First-principles data

| Formula | Space group | Case | Theory | Remark | Result |
|---|---|---|---|---|---|
| N at the symmetric (11$\bar{2}$2)[1$\bar{1}$00] tilt GB in Ru (hcp) | - | areal solute density 1.06 atoms/nm² | DFT (r2SCAN) | this method missed its lab check | minimum segregation energy over all sites, relative to the most stable bulk Ru site (negative if bound) -0.66 eV |
| amorphous SiO2 with 4.1 OH per nm² | - | reaction O-H* + Ru(acac)2(CO)2 → O-Ru(acac)(CO)2* + Hacac (Ru(acac)2(CO)2 = bis(acetylacetonato)dicarbonylruthenium), 1.45 nm² cell | ωB97M-V//r2SCAN+rVV10 | r2SCAN+rVV10 missed its lab check on barriers; an approximate top, which may be no true saddle; crowded by its periodic images; one patch of a glass that a learned potential made; the saddle may be that of another motion; the slab has a lower form | energy barrier with respect to the adsorbed state 1.16 eV; E$_{TS}$ relative to the separated reactants -0.23 eV |
| monoclinic HfO$_2$ | P2$_1$/c, monoclinic | oxygen vacancy ($\mathrm{V_{O}}$), charge +1, spin 1/2, on the O site with 3 Hf at a mean 2.08 Å, about C1 symmetry, nucleus: Hf with 7 O at 2.04 to 2.24 Å, 6.25 Å from the atom with the most spin | PBEsol on HSE06 geometries | hardly checked against measurements for such a metal; the orbital term is left out, and may be large; the isotropic part lacks core polarization | isotropic hyperfine coupling constant of ¹⁷⁷Hf 13.5 MHz; ¹⁷⁷Hf dipolar HFC A$_{dip}$ (A∥ = A$_{iso}$ + 2A_dip) 0.53 MHz |
| H$_2$* + O* → OH* + H* step on the Al-terminated (100) facet of RuAl | - | - | rev-vdW-DF2 | - | d(H–H) at the saddle point for the bond being cleaved 0.90 Å; d$_{TS}$(H-O), forming bond 1.47 Å; ν$_{imag}$ of the transition state (magnitude, slab frozen) 621 1/cm; net Bader charge on the adsorbate in the activated complex -1.69 e; E$_{ZPE}$(TS) − E$_{ZPE}$(IS) 0.06 eV |